At the HSE level, a Cu dopant on a Hf site in baddeleyite-type hafnium(IV) oxide (N↑ − N↓ equivalent to 1 μB at q = -2 and 0 μB at q = -3) (remark: the host also self-traps holes; such values missed their lab check) shows a full width at half maximum of the emission band at 0 K for hole capture at charge -3 of 0.52 eV.